DFT results

DFT-LDA gives WMo (No. 35) a N(E) within ~0.2 eV of E_F of 0.532 states/eV per atom.

GGA-PBEsol predicts that Na2V2O3S3 (No. 146) (in the Na2Ta2O3S3 lattice) (remark: doubtful) has a N(E) within ~0.2 eV of E_F of 0.509 states/eV per atom, a spin polarization ratio near the Fermi energy of 45.34 % and a highest spin magnetic moment among all atomic sites of 1.196 μB.

DFT-LDA gives a nanosheet of Mo3SnTe8 a N(E) within ~0.2 eV of E_F of 0.454 states/eV per atom.

GGA-PBEsol gives Ge2SbGaTe5 (No. 156) a N(E) within ~0.2 eV of E_F of 0.295 states/eV per atom.

r2SCAN+rVV10 predicts that TiPS3 (No. 148) has a N(E) within ~0.2 eV of E_F of 0.244 states/eV per atom, a spin polarization ratio near the Fermi energy of -38.42 % and a highest spin magnetic moment among all atomic sites of 0.848 μB.

GGA-PBE predicts that a nanosheet of VS2 (vanadium(IV) sulfide) has a N(E) within ~0.2 eV of E_F of 0.415 states/eV per atom, a spin polarization ratio near the Fermi energy of -10.32 % and a highest spin magnetic moment among all atomic sites of 0.763 μB.

GGA-PBEsol gives TiCoNiSi6 (P3m1) (+1% uniaxial strain along [1-100]) (remark: doubtful: the average over energy may be far from the value at the Fermi level itself, and can even change the other way) a N(E) within ~0.2 eV of E_F of 0.258 states/eV per atom.

PW91+SOC gives AuSn2 (No. 225) a N(E) within ~0.2 eV of E_F of 0.514 states/eV per atom.

GGA-PBE predicts that AuAg3 (No. 65) ([001] axis strained uniaxially by +1.5%) has a N(E) within ~0.2 eV of E_F of 0.280 states/eV per atom and an applied uniaxial stress (σ > 0 for tension) of 1.580 GPa.

GGA-PBE predicts that PdNi3Si2 (No. 164) (at a pressure of 1.5 GPa) has a N(E) within ~0.2 eV of E_F of 0.551 states/eV per atom.

r2SCAN+rVV10 predicts that MnCo3PbGa3 (R3) (+2% biaxial strain in the (0001) plane) has a N(E) within ~0.2 eV of E_F of 0.436 states/eV per atom, a spin polarization ratio near the Fermi energy of -45.41 % and a highest spin magnetic moment among all atomic sites of 3.502 μB.

r²SCAN gives Co2PtPd (Cmmm) a N(E) within ~0.2 eV of E_F of 0.826 states/eV per atom, an average Fermi velocity of 3.794 10⁵ m/s, a spin polarization ratio near the Fermi energy of -63.04 % and a highest spin magnetic moment among all atomic sites of 2.161 μB.

DFT-LDA gives Hg2Sb2Te5 (No. 164) (remark: doubtful) a N(E) within ~0.2 eV of E_F of 0.252 states/eV per atom.

GGA-PBEsol predicts that Zr2TiC (No. 194) (under biaxial strain of +1.6% in the (0001) plane) has a N(E) within ~0.2 eV of E_F of 0.633 states/eV per atom, an E(ε) − E(0) of 7.755 meV/atom and a mean in-plane stress σ_∥ (positive = tensile) of 4.622 GPa.

GGA-PBE gives MnCoNi6 (No. 166) a N(E) within ~0.2 eV of E_F of 1.292 states/eV per atom, a spin polarization ratio near the Fermi energy of -48.92 % and a highest spin magnetic moment among all atomic sites of 3.258 μB.

r²SCAN predicts that SrPb (No. 63) has a N(E) within ~0.2 eV of E_F of 0.356 states/eV per atom.

r²SCAN predicts that Bi (Im-3m) has a N(E) within ~0.2 eV of E_F of 0.638 states/eV per atom and an average Fermi velocity of 13.94 10⁵ m/s.

GGA-PBE predicts that WMoCuAl5 (No. 123) (strained +2.25% in shear between [110] and [001]) has a N(E) within ~0.2 eV of E_F of 0.117 states/eV per atom.

AM05 predicts that Mn2Co2N (No. 123) has a N(E) within ~0.2 eV of E_F of 1.277 states/eV per atom, a spin polarization ratio near the Fermi energy of 2.67 % and a highest spin magnetic moment among all atomic sites of 1.885 μB.

PBE+D3 gives CsBaSb4 (No. 6) a N(E) within ~0.2 eV of E_F of 0.298 states/eV per atom.

GGA-PBEsol predicts that Ti4WC5 (No. 166) has a N(E) within ~0.2 eV of E_F of 0.244 states/eV per atom.

GGA-PBE predicts that W2IrAg (No. 25) has a N(E) within ~0.2 eV of E_F of 0.681 states/eV per atom, an average Fermi velocity of 3.876 10⁵ m/s, a Hill shear modulus of 117.8 GPa, a VRH Young's modulus of 307.9 GPa, a Drude plasma energy ħω_p averaged over directions of 4.636 eV and a ρ_0λ averaged over transport directions of 10.34 10⁻¹⁶ Ω m².

GGA-PBE predicts that GaBNP (No. 6) has a N(E) within ~0.2 eV of E_F of 0.070 states/eV per atom.

DFT-LDA gives AlB3As4 (No. 44) (remark: doubtful) a N(E) within ~0.2 eV of E_F of 0.065 states/eV per atom.